First-principles data

## AsB₂P (P-4m2), temperature: 300
r²SCAN results
largest principal value of the r2SCAN BTE lattice thermal conductivity tensor at room temperature: 441.15 W m⁻¹ K⁻¹
isotopically pure average lattice thermal conductivity at room temperature (r2SCAN, BTE): 437.19 W m⁻¹ K⁻¹
four-phonon scattering fraction for heat-carrying modes at room temperature from the Boltzmann transport equation with r2SCAN: 4.4 %
Λ at κ_cum/κL = 0.5 (r2SCAN phonon BTE, 300 K): 750.1 nm
lattice thermal conductivity along the a axis at room temperature from the Boltzmann transport equation with r2SCAN: 441.15 W m⁻¹ K⁻¹
r2SCAN lattice thermal conductivity κL in the b direction at room temperature from the phonon Boltzmann equation: 441.15 W m⁻¹ K⁻¹